Simulation summary

crystal; space group; system; theory; remark; result
EtSH adsorbed on fluorinated anatase TiO2(101), with 5.2 terminal F and 5.2 bridging F per nm²; -; not dissociated, surface concentration 0.86E14 cm-2; r2SCAN+rVV10; the gap nearly closes, so it's sensitive to the cell and method; "surface preparation energy (distortion to the adsorption geometry) 0.03 eV; adsorbate preparation energy 0.03 eV; interaction energy of the strained adsorbate and surface in the distortion/interaction analysis -0.42 eV; Ec^nl contribution to E_ads -0.21 eV"
InGaZnO4; P2/m; Sn on In's site next to a vacancy of In, with its cations ordered, in its lowest form at each charge; r2SCAN meta-GGA; not checked against measurements; "lowest principal elastic dipole moment at charge -2 and EF = Ev (positive sign: defect expands the lattice) -5.4 eV; elastic dipole P_mid (intermediate eigenvalue, positive for outward expansion of the crystal), charge -2, EF = VBM -2.8 eV; maximum principal elastic dipole, charge -2, EF − E_VBM = 0 (positive for expansion) -0.9 eV"